Calculated properties

PbNi2O3 [Cmmm], under 4 GPa
functional: r2SCAN
net magnetic moment μ: 0.21 Bohr magnetons per atom

inverse perovskite Ba3PbO [Pm-3m]
functional: WC
bulk elastic modulus: 40 GPa

Sr2CaZr3O9 [Cmmm]
functional: SevenNet-0 (machine-learned potential)
mean atomic volume: 14.7 A^3/atom

Al6P5As [P3m1], -1% biaxial strain in the (0001) plane
functional: PBEsol
elastic strain energy: 2.483 meV per atom
mean in-plane normal stress in the tension-positive convention: -1.875 GPa

Cd2Sc2InGaO8 [C2/m], -1% (010) biaxial strain
functional: PBE
mean atomic volume: 13.2 A^3/atom

Li2Mg4CoAu [R-3m], uniaxially strained by +2.4% along [0001], zero transverse strain
functional: PBEsol
density of states within about 0.2 eV of the Fermi energy: 0.536 states/eV per atom
elastic strain energy: 3.353 meV per atom
axial stress under uniaxial loading (tensile positive): 2.683 GPa

WSSe [P-6m2], P-6m2 ordered phase, 35% dissimilar pairs
functional: PET-OMAD-S+D3(BJ) (machine-learned potential)
heat of formation: -0.79 eV/atom

ordered Ge0.75Si0.25 [Cm], sheared by +6.75% between the [001] and [010] axes
functional: Tersoff (force field)
elastic strain energy: 21.00 meV per atom
shearing stress: 4.505 GPa